Simulation summary

1. calcium iridium platinum oxide Ca2IrPtO6 [No. 164]: DFT (r2SCAN) average volume per atom 13 Å³ per atom
2. ordered CaSrSi0.5Ge0.5 [No. 115]: PET-MAD-S 1.6 (machine-learned potential) average volume per atom 34 Å³ per atom
3. La12PdAuIn4 intermetallic [No. 189]: r2SCAN+rVV10 average volume per atom 31 Å³ per atom
4. In2NP [No. 156], ordered, space group P3m1, 50% unlike pairs: DFT (PBEsol) average volume per atom 20 Å³ per atom